First-principles data

- HfO2 in Pca21, Al on Hf's site, net spin 1 μB at charge 0 and 0 μB at charge -1: HISS + one-dimensional multiphonon theory with HSE06 coupling (remark: the same atoms are lower as another defect; near or past the s-wave limit, so it only shows fast capture; such values missed their lab check badly, and real capture can be far faster) hole capture cross-section σp at 300 K via direct multiphonon emission, defect charge q = -1 before capture 3.5e-13 cm²
- 4H-silicon carbide, C_Si–F_C, on the hexagonal site of Si and the quasi-cubic site of C, and after taking an electron on the hexagonal site of C and the hexagonal site of Si, net spin 1 μB at charge -2 and 0 μB at charge -3, in a metastable form at charge -3: HSE06 + one-dimensional multiphonon theory (remark: one charge is never the lowest (negative U); depends on where the coupling is taken; such values missed their lab check badly, and real capture can be far faster) direct NMP electron capture cross section, 300 K, charge state -2 1.9e-21 cm², direct NMP electron capture cross section, 150 K, charge state -2 3.6e-23 cm², direct NMP electron capture cross section, 450 K, charge state -2 1.2e-20 cm², electron capture coefficient Cn at 300 K by direct multiphonon capture, initial charge state -2 3.7e-14 cm³/s, apparent activation energy for thermally activated electron capture, from σn(T) near 300 K, capture at charge -2 0.13 eV